Computed values

| crystal | symmetry | system | theory | remark | result |
|---|---|---|---|---|---|
| 2H-WSe2 | - | Se-site O next to Se-site O (O_Se–O_Se), 2H polytype, at the measured lattice, charge 0, D3h symmetry, local vibrational mode: the highest of 4, shared by the defect's O and O | r²SCAN | - | fractional contribution to the mode's kinetic energy from the defect's other oxygen atom 0.50; fraction of the mode's kinetic energy on one of the two O atoms of the defect 0.49; polar angle θ of the displacement relative to c (other O of the two in the defect) 0 ° |
| α-quartz GeO2 | P3121 | Hf on Ge's site next to Si on Ge's site, charge 0, C1 symmetry, local vibrational mode: the 5th highest of 9, in a phonon gap | r²SCAN | - | mode kinetic energy fraction on the 2nd-largest contributor of 3 nearby Ge atoms 0.03; squared amplitude of the normalized mass-weighted eigenvector on a nearby Ge atom (3rd largest value among 3 such atoms) 0.03; vibration angle of the defect's Si atom with respect to the c-axis 86 ° |
| InP | - | P vacancy defect next to In-site Be (Vac_P–Be_In), charge 0, Cs symmetry, local vibrational mode: the 4th highest of 9 | r²SCAN | may lie within the host's longitudinal optical band | proportion of the vibrational mode's kinetic energy localised on the beryllium of the defect 0.45; squared amplitude of the normalized mass-weighted eigenvector on a nearby P atom (larger value of 2 such atoms) 0.09; kinetic energy fraction of the mode localised on the largest contributor of the 3 P neighbours at 2.17 Å from the defect Be 0.09; 2nd highest kinetic energy distribution (KED) fraction among the 3 phosphorus atoms 2.17 Å from the defect's beryllium 0.08; fraction of the mode's kinetic energy on a P atom 2.17 Å from the defect's Be atom (3rd largest fraction among 3 such atoms) 0.08; squared amplitude of the normalized mass-weighted eigenvector on a nearby P atom (smaller value of 2 such atoms) 0.02 |
| wurtzite GaN | P63mc | As on N's site next to B on Ga's site, charge +4, C1 symmetry, local vibrational mode: the 5th highest of 5 found about its light atoms, in a phonon gap | r²SCAN | further local modes may be missing | mode kinetic energy fraction on N at 1.47 Å from the defect's B 0.28; mode kinetic energy fraction on N at 1.44 Å from the defect's B 0.24; proportion of the vibrational mode's kinetic energy localised on the boron of the defect 0.19; mode kinetic energy fraction on As at 1.95 Å from the defect's B 0.02 |
| cubic Y2O3 | - | Y-site Si next to Y-site Si (Si_Y–Si_Y), charge +2, C1 symmetry, local vibrational mode: the 5th highest of 8 | r²SCAN | - | proportion of the mode's vibrational kinetic energy localized on one O neighbor 1.69 Å from the Si of the defect (4th highest of 4 such neighbors) 0.04; angle between ⟨100⟩ and the displacement of one of the two Si atoms in the defect 20 ° |
| 3C-SiC | F-43m | C on Si's site next to C on Si's site, 3C polytype, charge +1, Cs symmetry, local vibrational mode: the 4th highest of 5, in a phonon gap | r²SCAN | - | fractional contribution to the mode's kinetic energy from one C neighbor 1.68 Å from the defect C (top contributor of 2 such neighbors) 0.33; fractional contribution to the mode kinetic energy from the lesser contributor of 2 carbon atoms 1.68 Å from the defect's carbon 0.21; fraction of the mode's kinetic energy on the defect C whose nearest-C distance is the longer 0.15; fraction of the mode's kinetic energy on one C atom 1.69 Å from the defect C atom 0.04 |
| Ge | - | substitutional Sn next to substitutional N (Sn_Ge–N_Ge), at the measured lattice, charge -1, Cs symmetry, local vibrational mode: the 2nd highest of 2 | r²SCAN | the structure may be metastable in r2SCAN | proportion of the vibrational mode's kinetic energy localised on the nitrogen of the defect 0.92; fractional contribution to the mode kinetic energy from a Sn neighbour 2.15 Å away from the N of the defect 0.03; squared amplitude of the normalised mass-weighted eigenvector on a Ge atom 1.91 Å from the defect N, larger of 2 such values 0.02; mode KE fraction on one Ge at 1.91 Å from defect N (lower of 2 values) 0.02; tilt of the defect N atom's oscillation direction away from ⟨111⟩ 24 ° |
| m-ZrO2 | - | Zr-site Ti next to O-site N (Ti_Zr–N_O), charge +2, at a 3-fold site of O, C1 symmetry, local vibrational mode: the only one, mainly a stretch of O-N | r²SCAN | - | proportion of the vibrational mode's kinetic energy localised on the nitrogen of the defect 0.54; mode kinetic energy fraction on O at 1.37 Å from the defect's N 0.45 |